Simulation summary

DLPNO-CCSD(T)/CBS//B3LYP-D4 plus ωB97M-V/SMD solvation run on HF-mediated Si–N bond cleavage in the SiF3-NHSiH3 cluster model of SiN_x in water, associative pathway, 2 additional explicit waters, etchant concentration 1 mol/L (remark: this method missed its lab check; the change with temperature is unreliable; rough, as its top isn't a saddle; ωB97M-V's Si-N barriers are far below those from measured etch rates) finished: base-10 logarithm of the per-bond Eyring rate in s⁻¹ at 80 °C and an etchant concentration of 1 mol L⁻¹ = 5.4
PBE0-D3(BJ)/SMD//B3LYP-D4 run on Si–C cleavage reaction of SiF3-C(SiH3)3 (a cluster modeling SiC or SiCO) with HF in water, associative pathway, 3 additional explicit waters, etchant concentration 1 mol/L (remark: this method missed its lab check; the change with temperature is unreliable) finished: base-10 logarithm of the per-bond Eyring rate in s⁻¹ at 80 °C and an etchant concentration of 1 mol L⁻¹ = -8.2
r2SCAN-D4/SMD//B3LYP-D4 run on aqueous-phase scission of the zirconium–oxygen bond in Zr(OH)2F-OZr(OH)3 (a molecular model for ZrO2) by H3PO4, extra explicit waters: 3, etchant: 1 M, path: new group binds to the metal first (remark: this method missed its lab check; the change with temperature is unreliable; the metal has fewer neighbors than in many solids, so may react far more easily than its film; the metal may hold too few waters; ωB97M-V's barriers on metals are below measured ones; forms with a further bridge, which can be much lower, were left out) finished: base-10 logarithm of the per-bond Eyring rate in s⁻¹ at 80 °C and an etchant concentration of 1 mol L⁻¹ = 6.4, base-10 logarithm of the per-bond Eyring rate in s⁻¹ at 160 °C and an etchant concentration of 1 mol L⁻¹ = 7.6
LC-ωPBE-D3(BJ)/SMD//B3LYP-D4 run on GeH(GeH3)2-GeH3 as a germanium cluster model, Ge-Ge bond oxidized by H2O2(aq) with HF(aq), 3 more explicit waters, c(etchant) = 1 mol/L, etchant preassembled, oxidation in one step (remark: this method missed its lab check; the change with temperature is unreliable; B3LYP-D4 and ωB97M-V disagree, so the saddle may be misplaced; ωB97M-V's barriers for Ge and SiGe are far above those from measured etch rates) finished: log10(k_Eyring/s⁻¹) per bond at 80 °C with 1 mol/L pre-associated etchant = -15.9
PBE0-D3(BJ)/SMD//B3LYP-D4 run on H3O⁺-mediated hydrolytic rupture of the W–N bond of the oxidized tungsten nitride surface model WO2(OH)-NHWO2OH in aqueous acid, hydrolysis reaction, 3 additional explicit waters, etchant concentration 1 mol/L (remark: this method missed its lab check; the change with temperature is unreliable; the metal has fewer neighbors than in many solids, so may react far more easily than its film; the metal may hold too few waters; ωB97M-V's barriers on metals are below measured ones; forms with a further bridge, which can be much lower, were left out) finished: base-10 logarithm of the per-bond Eyring rate in s⁻¹ at 80 °C and an etchant concentration of 1 mol L⁻¹ = 7.2, base-10 logarithm of the per-bond Eyring rate in s⁻¹ at 160 °C and an etchant concentration of 1 mol L⁻¹ = 7.4
PBE0-D3(BJ)/SMD//B3LYP-D4 run on splitting of the silicon–nitrogen bond of SiF2-NH in the SiF2NH(SiH2NH)3 ring, a molecular model of silicon nitride, through H3O⁺-mediated acid hydrolysis in water, associative pathway, 3 additional explicit waters, etchant concentration 1 mol/L (remark: this method missed its lab check; the change with temperature is unreliable; ωB97M-V's Si-N barriers are far below those from measured etch rates) finished: base-10 logarithm of the per-bond Eyring rate in s⁻¹ at 80 °C and an etchant concentration of 1 mol L⁻¹ = 3.8, base-10 logarithm of the per-bond Eyring rate in s⁻¹ at 160 °C and an etchant concentration of 1 mol L⁻¹ = 3.8
LC-ωPBE-D3(BJ)/SMD//B3LYP-D4 run on the aqueous cleavage of the Si-N bond of Si(NHSiH3)2(NH2)-NH2 (a cluster model of silicon nitride) by H2F3⁻, 3 further explicit waters, etchant at 1 mol/L, associative path (remark: this method missed its lab check; the change with temperature is unreliable; another path, with a much lower barrier, may be taken instead; a deeper minimum may come first, from which it would be higher; ωB97M-V's Si-N barriers are far below those from measured etch rates) finished: base-10 logarithm of the per-bond Eyring rate in s⁻¹ at 80 °C and an etchant concentration of 1 mol L⁻¹ = 9.0
DLPNO-CCSD(T)/CBS//B3LYP-D4 plus ωB97M-V/SMD solvation run on the aqueous cleavage of the Si-Br bond of Si(SiH3)3-Br (a cluster model of silicon after a halogen's etch) by HF, 3 further explicit waters, etchant at 1 mol/L, associative path (remark: this method missed its lab check; the change with temperature is unreliable) finished: base-10 logarithm of the per-bond Eyring rate in s⁻¹ at 80 °C and an etchant concentration of 1 mol L⁻¹ = 5.0
PBE0-D3(BJ)/SMD//B3LYP-D4 run on aqueous F⁻/NH4⁺ cleavage of the Ge–Ge bond in GeH2(OH)–GeH3, a cluster model for germanium, extra explicit H2O: 3, etchant: 1 mol/L, preassociated, mechanism: associative (remark: this method missed its lab check; the change with temperature is unreliable; ωB97M-V's barriers for Ge and SiGe are far above those from measured etch rates) finished: log10(k_Eyring/s⁻¹) per bond at 80 °C with 1 mol/L pre-associated etchant = -6.4
DLPNO-CCSD(T)/CBS//B3LYP-D4 plus ωB97M-V/SMD solvation run on the aqueous cleavage of the Ge-O bond of GeH2(SiH3)-OH (a cluster model of SiGe) by water, 3 further explicit waters, in pure water, associative path (remark: this method missed its lab check; the change with temperature is unreliable) finished: lg(k/s⁻¹) per bond from Eyring theory in pure H2O at 80 °C = -6.0, lg(k/s⁻¹) per bond from Eyring theory in pure H2O at 160 °C = -4.0
ωB97M-V/C-PCM//B3LYP-D4 run on aqueous-phase scission of the hafnium–oxygen bond in HfF3-OHf(OH)3 (a molecular model for HfO2) by the OH⁻ ion, hydrolysis reaction, 3 additional explicit waters, etchant concentration 1 mol/L (remark: this method missed its lab check; the change with temperature is unreliable; the metal has fewer neighbors than in many solids, so may react far more easily than its film; the metal may hold too few waters; ωB97M-V's barriers on metals are below measured ones; forms with a further bridge, which can be much lower, were left out) finished: base-10 logarithm of the per-bond Eyring rate in s⁻¹ at 80 °C and an etchant concentration of 1 mol L⁻¹ = 1.1
r2SCAN-D4/SMD//B3LYP-D4 run on aq. H2SO5 oxidation of SiH(GeH3)(OH)-GeH3 (Si-Ge bond, SiGe cluster model), stepwise oxidation by 1 molar preassociated etchant with 3 added explicit waters (remark: this method missed its lab check; the change with temperature is unreliable; ωB97M-V's barriers for Ge and SiGe are far above those from measured etch rates) finished: log10(k_Eyring/s⁻¹) per bond at 80 °C with 1 mol/L pre-associated etchant = 1.5, log10(k_Eyring/s⁻¹) per bond at 130 °C with 1 mol/L pre-associated etchant = 1.9
LC-ωPBE-D3(BJ)/SMD//B3LYP-D4 run on Ge-Ge scission by OH⁻(aq) (Ge model cluster: Ge(GeH3)(OH)2-GeH3), associative pathway, 6 additional explicit waters, etchant concentration 1 mol/L (remark: this method missed its lab check; the change with temperature is unreliable; ωB97M-V's barriers for Ge and SiGe are far above those from measured etch rates) finished: base-10 logarithm of the per-bond Eyring rate in s⁻¹ at 80 °C and an etchant concentration of 1 mol L⁻¹ = 0.3
PBE0-D3(BJ)/SMD//B3LYP-D4 run on the aqueous cleavage of the Si-C bond of SiF3-CH2SiH3 (a cluster model of SiC or SiCO) by NH2O⁻, 3 further explicit waters, etchant at 1 mol/L, associative path (remark: this method missed its lab check; the change with temperature is unreliable) finished: base-10 logarithm of the per-bond Eyring rate in s⁻¹ at 80 °C and an etchant concentration of 1 mol L⁻¹ = -7.6
r2SCAN-D4/SMD//B3LYP-D4 run on the aqueous oxidation of the Si-H bond of SiH2(OH)-H by HO2⁻, 3 further explicit waters, etchant at 1 mol/L, multistep oxidation (remark: this method missed its lab check; the change with temperature is unreliable) finished: base-10 logarithm of the per-bond Eyring rate in s⁻¹ at 80 °C and an etchant concentration of 1 mol L⁻¹ = 8.3
r2SCAN-D4/SMD//B3LYP-D4 run on breaking of the Si-N bond of Si(SiH3)2(NH2)-NHSiH3 by HF2⁻ in water (silicon-rich nitride cluster model), associative pathway, 3 additional explicit waters, etchant concentration 1 mol/L (remark: this method missed its lab check; the change with temperature is unreliable; probably overstates the barrier, as another protonated group would leave first; ωB97M-V's Si-N barriers are far below those from measured etch rates) finished: base-10 logarithm of the per-bond Eyring rate in s⁻¹ at 80 °C and an etchant concentration of 1 mol L⁻¹ = 4.7
PBE0-D3(BJ)/SMD//B3LYP-D4 run on HF-mediated Si–N bond cleavage in the Si(NH2)3-NH2 cluster model of SiN_x in water, associative pathway, 4 additional explicit waters, etchant concentration 1 mol/L (remark: this method missed its lab check; the change with temperature is unreliable; ωB97M-V's Si-N barriers are far below those from measured etch rates) finished: base-10 logarithm of the per-bond Eyring rate in s⁻¹ at 80 °C and an etchant concentration of 1 mol L⁻¹ = 9.0
PBE0-D3(BJ)/SMD//B3LYP-D4 run on H2O attack on the Si–Si bond of the silicon model cluster SiH3–SiH3 in aqueous solution, associative route in pure H₂O, 4 explicit waters in addition to the reactants (remark: this method missed its lab check; the change with temperature is unreliable) finished: lg(k/s⁻¹) per bond from Eyring theory in pure H2O at 80 °C = -6.6, lg(k/s⁻¹) per bond from Eyring theory in pure H2O at 160 °C = -4.5
LC-ωPBE-D3(BJ)/SMD//B3LYP-D4 run on aqueous cleavage of the Si-O bond of Si(OSiH3)2(SiH3)-OSiH3 (a cluster model of silicon's native oxide) by H3PO4, associative pathway, 3 additional explicit waters, etchant concentration 1 mol/L (remark: this method missed its lab check; the change with temperature is unreliable) finished: base-10 logarithm of the per-bond Eyring rate in s⁻¹ at 80 °C and an etchant concentration of 1 mol L⁻¹ = 0.0, base-10 logarithm of the per-bond Eyring rate in s⁻¹ at 160 °C and an etchant concentration of 1 mol L⁻¹ = 0.1
ωB97M-V/C-PCM//B3LYP-D4 run on aqueous cleavage of the Si-N bond of SiCl(OH)2-NHSiH3 (a cluster model of nitride with leftover Cl) by H2F3⁻, associative pathway, 3 additional explicit waters, etchant concentration 1 mol/L (remark: this method missed its lab check; the change with temperature is unreliable; ωB97M-V's Si-N barriers are far below those from measured etch rates) finished: base-10 logarithm of the per-bond Eyring rate in s⁻¹ at 80 °C and an etchant concentration of 1 mol L⁻¹ = 5.5
ωB97M-V/C-PCM//B3LYP-D4 run on the aqueous cleavage of the Nb-O bond of NbO(OH)2-ONbO(OH)2 (a cluster model of Nb2O5) by water, 3 further explicit waters, in pure water, hydrolysis (remark: this method missed its lab check; the change with temperature is unreliable; the metal has fewer neighbors than in many solids, so may react far more easily than its film; the metal may hold too few waters; ωB97M-V's barriers on metals are below measured ones; forms with a further bridge, which can be much lower, were left out) finished: lg(k/s⁻¹) per bond from Eyring theory in pure H2O at 80 °C = 5.2, lg(k/s⁻¹) per bond from Eyring theory in pure H2O at 160 °C = 6.5
r2SCAN-D4/SMD//B3LYP-D4 run on reaction in which OH⁻, accompanied by N(CH3)4⁺, splits the Si–N bond of the silicon nitride model fragment Si(NH2)F2-NHSiH3 in an aqueous medium, extra explicit H2O: 3, etchant: 1 mol/L, preassociated, mechanism: associative (remark: this method missed its lab check; the change with temperature is unreliable; ωB97M-V's Si-N barriers are far below those from measured etch rates) finished: log10(k_Eyring/s⁻¹) per bond at 80 °C with 1 mol/L pre-associated etchant = 5.5
PBE0-D3(BJ)/SMD//B3LYP-D4 run on cleavage of the Si-H bond of SiH2(GeH3)-H (a cluster model of SiGe) by HF2⁻ with NH4⁺ in aqueous solution, extra explicit H2O: 3, etchant: 1 mol/L, preassociated, mechanism: associative (remark: this method missed its lab check; the change with temperature is unreliable) finished: log10(k_Eyring/s⁻¹) per bond at 80 °C with 1 mol/L pre-associated etchant = 0.5
PBE0-D3(BJ)/SMD//B3LYP-D4 run on aqueous-phase scission of the titanium–oxygen bond in Ti(OH)3-OTi(OH)3 (a molecular model for TiO2) by NH3, extra explicit waters: 3, etchant: 1 M, path: new group binds to the metal first (remark: this method missed its lab check; B3LYP-D4 and ωB97M-V disagree, so the saddle may be misplaced; the metal has fewer neighbors than in many solids, so may react far more easily than its film; the metal may hold too few waters; ωB97M-V's barriers on metals are below measured ones; forms with a further bridge, which can be much lower, were left out) finished: base-10 logarithm of the per-bond Eyring rate in s⁻¹ at 25 °C and an etchant concentration of 1 mol L⁻¹ = 0.4
PBE0-D3(BJ)/SMD//B3LYP-D4 run on the aqueous cleavage of the Si-Ge bond of SiH2(GeH3)-GeH3 (a cluster model of SiGe) by HF2⁻, 1 further explicit water, etchant at 1 mol/L, associative path (remark: this method missed its lab check; the change with temperature is unreliable; a lower path may exist; with so few waters the barrier may be far off; ωB97M-V's barriers for Ge and SiGe are far above those from measured etch rates) finished: base-10 logarithm of the per-bond Eyring rate in s⁻¹ at 80 °C and an etchant concentration of 1 mol L⁻¹ = -3.5
r2SCAN-D4/SMD//B3LYP-D4 run on cleavage of the Si–Si bond in the Si cluster model SiH(SiH3)2-SiH3 by aqueous F⁻, 1 extra explicit H2O, etchant concentration 1 mol/L, stepwise via adduct (remark: this method missed its lab check; the change with temperature is unreliable; with so few waters the barrier may be far off) finished: base-10 logarithm of the per-bond Eyring rate in s⁻¹ at 80 °C and an etchant concentration of 1 mol L⁻¹ = 0.1
LC-ωPBE-D3(BJ)/SMD//B3LYP-D4 run on aqueous-phase scission of the silicon–oxygen bond in Si(OH)3-OSiH3 (a molecular model for SiO2) by H3PO4, associative pathway, 4 additional explicit waters, etchant concentration 1 mol/L (remark: this method missed its lab check; the change with temperature is unreliable) finished: base-10 logarithm of the per-bond Eyring rate in s⁻¹ at 80 °C and an etchant concentration of 1 mol L⁻¹ = 1.4, base-10 logarithm of the per-bond Eyring rate in s⁻¹ at 160 °C and an etchant concentration of 1 mol L⁻¹ = 1.4
LC-ωPBE-D3(BJ)/SMD//B3LYP-D4 run on the aqueous cleavage of the Si-O bond of Si(OH)3-OSi(OH)3 (a cluster model of SiO2) by HF, no further explicit waters, etchant at 1 mol/L, associative path (remark: this method missed its lab check; the change with temperature is unreliable) finished: base-10 logarithm of the per-bond Eyring rate in s⁻¹ at 80 °C and an etchant concentration of 1 mol L⁻¹ = -2.9
PBE0-D3(BJ)/SMD//B3LYP-D4 run on aqueous germanium–germanium bond oxidation in the Ge(OH)2F–GeH3 cluster model of Ge with peracetic acid as the oxidant, extra explicit H2O: 3, etchant: 1 mol/L, reaction type: multistep oxidation (remark: this method missed its lab check; the change with temperature is unreliable; ωB97M-V's barriers for Ge and SiGe are far above those from measured etch rates) finished: base-10 logarithm of the per-bond Eyring rate in s⁻¹ at 80 °C and an etchant concentration of 1 mol L⁻¹ = -2.8
LC-ωPBE-D3(BJ)/SMD//B3LYP-D4 run on aqueous oxidation of the Si-Si bond of SiH2-SiH2 in the ring SiH2(SiH2)4 (a cluster model of amorphous silicon) by H2O2, extra explicit H2O: 3, etchant: 1 mol/L, reaction type: multistep oxidation (remark: this method missed its lab check; the change with temperature is unreliable) finished: base-10 logarithm of the per-bond Eyring rate in s⁻¹ at 80 °C and an etchant concentration of 1 mol L⁻¹ = -11.4
LC-ωPBE-D3(BJ)/SMD//B3LYP-D4 run on aqueous-phase scission of the zinc–sulfur bond in Zn(OH)(H2O)2-SH (a molecular model for ZnS) by the OH⁻ ion, hydrolysis reaction, 3 additional explicit waters, etchant concentration 1 mol/L (remark: this method missed its lab check; the change with temperature is unreliable; the metal has fewer neighbors than in many solids, so may react far more easily than its film; the metal may hold too few waters; ωB97M-V's barriers on metals are below measured ones) finished: base-10 logarithm of the per-bond Eyring rate in s⁻¹ at 80 °C and an etchant concentration of 1 mol L⁻¹ = 3.5
PBE0-D3(BJ)/SMD//B3LYP-D4 run on aqueous-phase scission of the silicon–oxygen bond in Si(OSiH3)(OH)2-OSiH3 (a molecular model for SiO2) by H3PO4, associative pathway, 4 additional explicit waters, etchant concentration 1 mol/L (remark: this method missed its lab check; the change with temperature is unreliable) finished: base-10 logarithm of the per-bond Eyring rate in s⁻¹ at 80 °C and an etchant concentration of 1 mol L⁻¹ = 1.1, base-10 logarithm of the per-bond Eyring rate in s⁻¹ at 160 °C and an etchant concentration of 1 mol L⁻¹ = 1.2